a free-standing (100) film of 6 cation layers cut from cubic (fluorite, Fm-3m) CeO2, at +2% biaxial strain, bare by r2SCAN+rVV10 (remark: not checked against measurements) → average cation Bader charge in cation layer 1 from the surface (averaged over both surfaces) 2.33 e, average cation Bader charge in cation layer 2 from the surface (averaged over both surfaces) 2.38 e, average cation Bader charge in cation layer 3 from the surface (averaged over both surfaces) 2.38 e
unsupported (0001) film of hexagonal (P-3m1) La2O3, 6 cation layers thick, bare surfaces, 2 × 2 lateral supercell, indices for lattice parameters 3.9, 3.9 and 6.1 Å by r2SCAN+rVV10 (remark: not checked against measurements) → average cation Bader charge in cation layer 1 from the surface (averaged over both surfaces) 2.08 e, average cation Bader charge in cation layer 2 from the surface (averaged over both surfaces) 2.08 e, average cation Bader charge in cation layer 3 from the surface (averaged over both surfaces) 2.08 e
t-HfO2 (100) slab in vacuum (P42/nmc, 8 cation layers), bare surfaces, 2 × 1 lateral supercell, indices for lattice parameters 3.6, 3.6 and 5.2 Å by r2SCAN+rVV10 (remark: not checked against measurements; it may have no barrier to the lower form; only metastable) → average cation Bader charge in cation layer 1 (counted from the surface with the higher vacuum level) 2.57 e, average cation Bader charge in cation layer 2 (counted from the surface with the higher vacuum level) 2.65 e, average cation Bader charge in cation layer 3 (counted from the surface with the higher vacuum level) 2.66 e, average cation Bader charge in cation layer 4 (counted from the surface with the higher vacuum level) 2.67 e, average cation Bader charge in cation layer 5 (counted from the surface with the higher vacuum level) 2.67 e, average cation Bader charge in cation layer 6 (counted from the surface with the higher vacuum level) 2.67 e
unsupported ZnO(100) film (NaCl structure, Fm-3m, 8 cation layers), 2×2 surface unit cell, area 36 Å², HF adsorbed on both sides, 2 on each by r2SCAN+rVV10 (remark: not checked against measurements) → average cation Bader charge in cation layer 1 from the surface (averaged over both surfaces) 1.33 e, average cation Bader charge in cation layer 2 from the surface (averaged over both surfaces) 1.33 e, average cation Bader charge in cation layer 3 from the surface (averaged over both surfaces) 1.32 e, average cation Bader charge in cation layer 4 from the surface (averaged over both surfaces) 1.32 e